Simulation summary

Calculations on an In atom (neighbours O at 2.08, 2.11, 2.14, 2.16 and 2.24 Å; nearest metal In at 3.27 Å; 2.74 Å from the defect) at interstitial H (charge +1; as a hydroxyl; nearest metals In at 2.7 Å, In at 2.7 Å, In at 2.7 Å, In at 2.8 Å and In at 2.9 Å) in amorphous In2O3 with r2SCAN ΔSCF (remark: not checked against measurements; a learned potential made the glass; without the cell's charged background, about 0.2 eV higher per unit of positive charge) yield an E_B(In 3d) − ⟨E_B(In 3d, defect-free film)⟩ of 0.34 eV.